Calculated properties

Q: What does TASK give for a germanium vacancy (V_Ge) in the vicinity of the Ge(001)-HfO₂ interface (site coordinated to 4 Ge in the Ge layer, 7.5 Å below its upper (001) interface with HfO₂ (interface 1)) (remark: one site in one model; shallow levels aren't counted; a nearby site is lower; a lower state of another sort isn't counted)?
A: The stable charge state q for E_F = E_V (Ge) is 0.00 e and the stable charge state at the Ge CBM is -3 e.

Task: estimate the r²SCAN+rVV10 result for the band of the Al-O stretch of OH bonded to Al (5 modes per cell) on hydroxylated α-Al₂O₃(11̄02) with terminal and bridging OH densities of 4.1 and 4.1 nm⁻² (cell area 1.2 nm²) (remark: not checked against measurements).
Answer: infrared intensity I_⊥ (per cell, field perpendicular to the surface plane) 180 km/mol

Q: What does r²SCAN molecular dynamics give for one impact of a neutral 35 eV Ar atom on pristine Si₀.₅Ge₀.₅(100) in the p(2×2) asymmetric-dimer configuration (incident along the normal, aimed at a point 0.1 Å from the highest atom, which is Ge, on a line that passes 0.09 Å from Ge at the top and 1.84 Å from Ge 1.7 Å below the top, slab at 0 K) (remark: not checked against measurements; the slab is thin for this impact; one trajectory, not a mean)?
A: The KE of reflected Ar is 2.79 eV, the retained energy fraction of reflected Ar is 8.0 %, the Ar reflection angle (from the surface normal) is 21 deg and the lab-frame scattering angle of reflected Ar w.r.t. its incident direction is 159 deg.

Task: estimate the transition-state theory on HSE06-D3(BJ)//r²SCAN+rVV10 result for the reaction N-SiH2(NEt2)* + N2H4 → N-SiH2(NHNH2)* + HNEt2 (co-reactant's ligand exchange; following N-H* + SiH2(NEt2)2 → N-SiH2(NEt2)* + HNEt2; the grafted Si is bonded to one NH of the surface) on β-Si3N4(0001) with 6.0 NH2 and 6.0 NH per nm² (1.50 nm² cell) (remark: r2SCAN+rVV10 missed its lab check on barriers).
Answer: log10 of the reaction rate per free site (s⁻¹) from the gas phase at 1 Torr and 100 °C -11.9, log10 of the reaction rate per free site (s⁻¹) from the gas phase at 1 Torr and 200 °C -9.0, log10 of the reaction rate per free site (s⁻¹) from the gas phase at 1 Torr and 300 °C -7.1, log10 of the reaction rate per free site (s⁻¹) from the gas phase at 1 Torr and 400 °C -5.7, log10 of the rate constant (s⁻¹) for reaction from the adsorbed state at 100 °C -6.4 and log10 of the rate constant (s⁻¹) for reaction from the adsorbed state at 200 °C -2.5

Task: estimate the harmonic transition-state theory on rev-vdW-DF2 result for the breakup of surface-bound SiBr₂N(CH₃)₂ into an adsorbed SiBrN(CH₃)₂ fragment and one bromine adatom on the scandium/silicon-terminated (010) face of ScSi (c the shortest axis, b the longest) (remark: this method missed its lab check on barriers; a reactant or product has no intact minimum; further bonds break past the saddle).
Answer: log10 k_f(200 °C) in s⁻¹ 11.8, log10 k_f(300 °C) in s⁻¹ 12.0 and log10 k_f(400 °C) in s⁻¹ 12.1

Task: estimate the rev-vdW-DF2 result for the elementary step Hf(NH₂)Br₃* → Hf(NH)Br₃* + H* at the Hf/N-terminated (100) surface of HfN (remark: this method puts whole depositions too far uphill).
Answer: ΔE_r (each adsorbed species calculated separately) -0.25 eV

Q: What does r²SCAN+rVV10 give for NiCp2 adsorbed on bare Rh(111) (adsorbed without dissociation, 1.01/nm²) (remark: partly dissociated, with a bond stretched by over 18%)?
A: The shortest adsorbate–surface H–Rh distance is 1.99 Å, the largest Δd(Ni-C) on adsorption is 2.304 Å and the largest Δd(C-H) on adsorption is 0.047 Å.

Task: estimate the HSE06 on r²SCAN geometries result for AlN (hexagonal, P63mc) with 2.78% Sn occupancy on the Al site (1.3×10²¹ cm⁻³) (regularly spaced neutral dopants, constrained to the pristine r2SCAN cell, no SO coupling) (remark: not checked against measurements).
Answer: net magnetic moment per dopant 1 μ_B, local magnetization on Sn 0.20 μ_B and magnetization on the sites adjacent to Sn 0.46 μ_B

Q: What does r²SCAN ΔSCF on r²SCAN+rVV10 geometries give for a C atom (in a molecule with no bond to the surface; bonded to H and 2 C; one of 5 alike) of intact adsorbed benzaldehyde on Si(100)-(2×1), with one OH and one H on each dimer, and every OH on the same side of the row (coverage 0.85 per nm²) (remark: not checked against measurements; the surface is metastable, as it has a lower form; at best metastable, as a reacted form is lower)?
A: The initial-state part of the C 1s shift (relative to C bonded to H and 2 C in gaseous benzaldehyde, a mean over 5 such atoms) is 0.49 eV.

Q: What does RPBE//rev-vdW-DF2 give for dissociation of adsorbed Si₂H₆ into 2 adsorbed SiH₃ on the Si-terminated Mo₃Si(110) surface precovered with 8.9 Si per nm² (surface cell area 1.35 nm²) (remark: not checked against measurements)?
A: The ΔE_r (each adsorbed species calculated separately) is -1.17 eV.

Task: estimate the r²SCAN on r²SCAN+rVV10 geometries result for a Mo atom (bonded to 6 F, and to O of the surface) of intact adsorbed MoF6 on fluorinated wurtzite ZnO(101̄0) with 11.9 F per nm² (0.75 nm⁻² coverage) (remark: the surface is metastable, as it has a lower form; partly dissociated, with a bond stretched by over 18%; at best metastable, as a reacted form is lower; a bond of the surface opens).
Answer: ground-state Bader charge of Mo 3.00 e

Task: estimate the optB88-vdW//rev-vdW-DF2 result for Ru(dmpd)2 adsorbed on Ru(0001) precovered with 3.8 NH per nm² (1.59 nm² cell, dmpd: 2,4-dimethylpentadienyl) (remark: the same calculation in rev-vdW-DF2 missed its lab check on clean surfaces).
Answer: E_ad (negative = bound) -0.74 eV

Q: What does HSE06 ΔSCF on r²SCAN+rVV10 geometries give for an N atom (bonded to 2 C and Sn, and to Si of the surface; one of 2 alike) of intact adsorbed Sn(NMe2)4 on dried amorphous SiO₂ surface with strained, exposed Si and a free OH density of 1.4 nm⁻² (0.69 nm⁻² coverage) (remark: not checked against measurements; one small patch, and a learned potential made the glass; the surface is metastable, as it has a lower form)?
A: The N 1s core-electron binding energy shift (ΔCEBE) relative to N attached to 2 C and one Sn in gaseous Sn(N(CH3)2)4 is 1.73 eV.

Task: estimate the r2SCAN result for magnesium incorporated on the zirconium sublattice (MgZr) in zirconium silicide (ZrSi₂) in Cmcm (chemical-potential range limited by precipitation of the pure elements or by vacancies forming spontaneously, without other compounds as competing phases) (remark: not checked against measurements).
Answer: dissolution energy of Mg from bulk Mg (Zr-rich) 2.44 eV and dissolution energy of Mg from bulk Mg (Si-rich) 0.86 eV

Task: estimate the LAK on r²SCAN geometries result for bulk InSb (F-43m) in which 3.12% of the indium sites are occupied by silicon (impurity density 4.5×10²⁰ cm⁻³) (ordered neutral dopants, r2SCAN+rVV10 lattice parameters of the pristine host, spin-orbit coupling neglected) (remark: the same calculation in HSE06 missed its lab check; the Fermi level is uncertain; the sampled k-points may miss some valleys).
Answer: Fermi energy E_F above the valence-band maximum (VBM) 1.156 eV and doping-induced increase in optical bandgap 0.886 eV

Q: What does B2GP-PLYP-D3(BJ)//ωB97X-D3(BJ) give for the gas-phase dissociative electron attachment e⁻ + NbCl5(SMe2) → NbCl4(SMe2)⁻ + Cl (remark: not checked against measurements)?
A: The minimum energy thermochemically required for the reaction at 0 K is 0.75 eV.

Q: What does binary-encounter-Bethe (BEB) theory on G0W0 levels//ωB97X-D3(BJ) give for gaseous GaCl(PH3) (name: chloro(phosphine)gallium) (remark: this method missed its lab check)?
A: The maximum total electron-impact ionization cross section is 12.4 Å².

Q: What does HSE06-D3(BJ)//r²SCAN+rVV10 give for the reaction PH2C(CH3)3(g) → PH2* + C(CH3)3* (dissociative adsorption; PH2 goes to the Ge rest atom and C(CH3)3 to the Ge adatom) at an adatom and the nearest rest atom (bare Ge and bare Ge) on clean germanium (111) surface with a 2×2 array of adatoms (1.66 nm² surface cell) (remark: not checked against measurements)?
A: The adsorption energy prior to reaction, negative for binding is -1.08 eV.

Q: What does r²SCAN+rVV10//rev-vdW-DF2 give for AlH(CH3)2 adsorbed on Al-terminated γ-TiAl(110) precovered with 4.4 N(CH3)2 per nm² (surface cell area 1.37 nm²) (remark: the same calculation in rev-vdW-DF2 missed its lab check on clean surfaces; the layer rearranges into a higher form than its reference, and a lower one may exist; an adsorbed state may be short-lived; the slab's lower magnetic state isn't used)?
A: The E_ad (negative = bound) is -1.04 eV and the change in E_ads with respect to the pristine surface (positive = less strongly bound) is 0.77 eV.

Task: estimate the DD-PBE0 on r²SCAN geometries result for an additional Mn atom in organosilicate glass (SiCOH) with a 25% fraction of CH₂ bridging groups (q = 0, ensemble mean over amorphous models, lowest-energy site in each) (remark: not checked against measurements; the glass is a bond-switching model).
Answer: solution energy relative to an isolated Mn atom -0.71 eV

Q: What does LAK on r²SCAN geometries give for an H on metal at an O vacancy holding one H (charge -1; with two electrons trapped on metals) in amorphous ternary oxide containing indium and zinc in a mole ratio of 1 to 1 (remark: such values missed their lab check, which had only other elements; a learned potential made the glass; most sites may ionize in a larger cell; some sites aren't minima in HSE06; most sites are probably less stable than at charge +1)?
A: The ²H NQCC magnitude abs(C_Q), averaged over the 6 sites where it is bonded to 2 Zn is 0.055 MHz.

Task: estimate the r2SCAN result for bulk CdTe (F-43m) in which 1.56% of the tellurium sites are occupied by iodine (impurity density 2.3×10²⁰ cm⁻³) (ordered neutral dopants, r2SCAN+rVV10 lattice parameters of the pristine host, spin-orbit coupling neglected) (remark: not checked against measurements).
Answer: penetration of the Fermi level into the rigid conduction band of the undoped host filled with as many electrons 0.777 eV and DOS at the Fermi level in the rigid-band approximation (undoped host, same electron density) 7.1e+20 per eV per cm³

Task: estimate the LAK on r²SCAN geometries result for the nearest metal to an H on metal at an O vacancy holding one H (charge +1) in amorphous indium gallium zinc oxide with an atomic ratio of In:Ga:Zn = 5:1:6 (remark: such values missed their lab check; a learned potential made the glass; some sites include a lasting rearrangement of the glass).
Answer: mean absolute ⁶⁷Zn quadrupolar coupling constant C_Q over 8 sites where that atom is Zn 17.0 MHz, 8-site minimum of the magnitude of C_Q = eQV_zz/h for Zn-67 where the atom in question is Zn 10.4 MHz, maximum magnitude of the ⁶⁷Zn quadrupolar coupling constant C_Q over 8 sites where that atom is Zn 25.8 MHz and 1σ scatter of absolute ⁶⁷Zn C_Q values over 8 sites occupied by Zn 4.9 MHz

Task: estimate the HSE06+rVV10 on r²SCAN+rVV10 geometries result for a single Ta atom on unsupported pristine trigonal-prismatic (1H) monolayer MoS₂ at 4% equibiaxial tensile strain (remark: not checked against measurements; a trap on the path costs more to leave; the highest hop lies on one face, not in the crossing; assumes that the spin changes freely).
Answer: cross-layer diffusion barrier starting at the landing site 0.77 eV

Task: estimate the PBEsol on HSE06 geometries result for interstitial H (charge 0; spin moment 1 μB; 1.2 Å into the amorphous SiO2 from the interface at the Si face (0001) of 4H-SiC; nearest its centre are H at 0.0 Å, C at 1.1 Å and H at 1.8 Å) in a stack of SiO₂/4H-SiC (polar faces) (remark: atoms' shifts narrowly missed their lab check; one small model of the interface).
Answer: defect-induced C 1s BE shift in the initial-state approximation (one atom, 1.1 Å from the defect center) -0.71 eV, defect-induced chemical shift of the silicon 2p binding energy (initial state, one atom, lower-valued of 2 environments at 2.5 Å from the defect centre) -0.05 eV, defect-induced chemical shift of the silicon 2p binding energy (initial state, one atom, higher-valued of 2 environments at 2.5 Å from the defect centre) 0.02 eV, defect-induced Si 2p BE shift in the initial-state approximation (one atom, 2.7 Å from the defect center) -0.33 eV, defect-induced O 1s BE shift in the initial-state approximation (one atom, 2.8 Å from the defect center) -0.03 eV and defect-induced C 1s BE shift in the initial-state approximation (one atom, 2.8 Å from the defect center) 0.69 eV

Task: estimate the DD-PBE0 on HSE06 geometries result for W on Hf's site next to a vacancy of Hf in HfZrO4 in Pc (polar orthorhombic phase, Hf and Zr in alternate (001) planes, charge -1, spin 1/2, about C1 symmetry, nucleus: W with 7 O at 1.74 to 2.30 Å, part of the defect, 3.67 Å from the atom with the most spin) (remark: transition-metal guests' couplings missed their lab check; this charge is never the stable one; the PAW potential made test molecules' isotropic parts too large; the isotropic part lacks core polarization).
Answer: isotropic component of the ¹⁸³W hyperfine interaction 0.07 MHz

Task: estimate the PBEsol on r²SCAN geometries result for platinum incorporated on the nitrogen sublattice (PtN) in tantalum nitride (Ta₄N₅) in I4/m (lowest-energy inequivalent site, rich limits bounded by the elemental phases or spontaneous vacancy formation, competing compounds not considered) (remark: not checked against measurements).
Answer: dissolution energy of Pt from bulk Pt (Ta-rich) 1.63 eV and dissolution energy of Pt from bulk Pt (N-rich) 3.90 eV

Task: estimate the LAK on r²SCAN geometries result for an O atom (bonded to 1 In, 1 Ga and 1 Zn; 2.62 Å from the defect) at interstitial H (charge -1; as H on metal; nearest metals Ga at 1.8 Å, Zn at 1.8 Å, Zn at 2.8 Å, In at 2.9 Å and Ga at 3.1 Å) in amorphous indium gallium zinc oxide with an atomic ratio of In:Ga:Zn = 1:3:2 (remark: such values missed their lab check; a learned potential made the glass; usually not the lowest form at this charge).
Answer: ¹⁷O quadrupole coupling C_Q (eQV_zz/h) 4.96 MHz

Task: estimate the LAK on r²SCAN geometries result for an In atom (neighbours O at 2.11, 2.15, 2.16, 2.17, 2.18 and 2.32 Å; nearest metal In at 2.95 Å; 2.38 Å from the defect) at interstitial H (charge +1; as a hydroxyl; nearest metals In at 2.4 Å, In at 2.7 Å, In at 2.7 Å, In at 2.8 Å and In at 2.8 Å) in In₂O₃ in the amorphous state (remark: such values missed their lab check, which had only other elements; a learned potential made the glass).
Answer: ¹¹⁵In nuclear quadrupole coupling constant (C_Q) -181 MHz and EFG tensor asymmetry 0.84

Q: What does PBEsol + Landauer transport give for the Σ11 (113)[11̄0] symmetric tilt grain boundary in L1₂ Al₃Sc with Ti at the Al site (solute coverage 1.81 atoms/nm²) (remark: the same calculation in r2SCAN missed its lab check on pure metals' clean boundaries; the functionals differ widely on the added resistance; what a magnetic solute adds depends strongly on the functional; the functionals differ on the solute's moment; may not be converged)?
A: The spin-up RA product is 3.31 fΩ m² and the specific resistance, ↓ spin channel only is 3.36 fΩ m².

Q: What does r2SCAN give for an O atom (bonded to 2 In and 1 Ga; 2.86 Å from the defect) at an O vacancy with one H 4.1 Å away (charge -1; as H on metal; the missing O was bonded to 2 Ga and 1 Zn; the metals nearest to the vacant site are In at 2.0 Å, In at 2.1 Å, In at 2.4 Å, Ga at 2.8 Å and Ga at 3.5 Å) in InGaZnO₄ in the amorphous state (remark: such values missed their lab check; a learned potential made the glass; it may ionize in a larger cell; metals trap two of the electrons, and in HSE06 such forms are almost never as stable as charge +1)?
A: The ¹⁷O quadrupole coupling C_Q (eQV_zz/h) is -4.67 MHz and the EFG tensor asymmetry is 0.64.

Q: What does RPBE//rev-vdW-DF2 give for CH₃CH₂I* dissociation to C₂H₅* + I* at the (111) surface of platinum (remark: further bonds break past the saddle)?
A: The transition-state energy relative to the adsorbed reactant is 0.34 eV and the TS energy vs. gas-phase reactant is 0.19 eV.